- Ti4MnPd3 (P4/mmm): LDA volume 14.1 Å³/atom